First-principles data

Zr13Zn2(012) surface [P-1] | DFT (r2SCAN) | E_surf 1.75 J m⁻²
Sr2LaN2 [R-3m] | r2SCAN+rVV10 | density 4.59 g/cm3 | E_compound − E_competing phases 12 meV atom⁻¹ | energy of cohesion 4.60 eV atom⁻¹ | D(E_F) 0.17 per eV per atom